Computed values

Compound & Symmetry & Case & Method & Remark & Result \\
\hline
LaZrCu & Cmcm & (001) surface, 4.9 Å film & HSE06 hybrid DFT & - & N(E) within ~0.2 eV of E_F 1.073 states/eV per atom \\
CoCu4 & - & (0001) film, parent-cubic {111} orientation, with a thickness of about 10 Å & LDA (VWN) & - & N(E) within ~0.2 eV of E_F 0.630 states/eV per atom; spin polarization near the Fermi level -41.92 %; largest single-site spin moment (m_max) 1.455 μ_B \\
MgHf2Ir3 & P4/mmm & (101) surface, 9.0 Å film & DFT (PBEsol) & - & N(E) within ~0.2 eV of E_F 0.517 states/eV per atom \\
Ta2Mo3 & P4/mmm & (110) face, thickness t = 9.0 Å & r²SCAN+SOC & doubtful & N(E) within ~0.2 eV of E_F 0.672 states/eV per atom \\
alpha-Sr2CrO4 & I4/mmm & - & r2SCAN meta-GGA & - & N(E) within ~0.2 eV of E_F 0.417 states/eV per atom; spin polarization near the Fermi level 100 %; largest single-site spin moment (m_max) 1.993 μ_B \\
ZrTiNbN3 & C2/c & (010) face, thickness t = 9.3 Å & HSE06 hybrid DFT & - & N(E) within ~0.2 eV of E_F 0.329 states/eV per atom \\
AgAl & P4/nmm & (100) face, thickness t = 4.3 Å & r²SCAN+D3(BJ)+SOC & doubtful & N(E) within ~0.2 eV of E_F 0.340 states/eV per atom \\
IrCo5 & P-62m & - & DFT (PBEsol) & - & N(E) within ~0.2 eV of E_F 1.190 states/eV per atom; spin polarization near the Fermi level -9.57 %; largest single-site spin moment (m_max) 1.702 μ_B \\
Ag4Al3 & R3m & - & DFT (PBEsol) & doubtful & N(E) within ~0.2 eV of E_F 0.323 states/eV per atom \\
YbPdPb & P-62m & (10-10) surface, 20.3 Å film & DFT (PBEsol) & doubtful & N(E) within ~0.2 eV of E_F 3.218 states/eV per atom \\
Pd2GeSi & P4mm & (110) surface, 9.6 Å film & HSE06 hybrid DFT & - & N(E) within ~0.2 eV of E_F 0.181 states/eV per atom \\
SrLaAgIn & - & (110) film, approx. thickness 8 Å, Ga instead of the outermost In & r2SCAN meta-GGA & - & N(E) within ~0.2 eV of E_F 0.748 states/eV per atom \\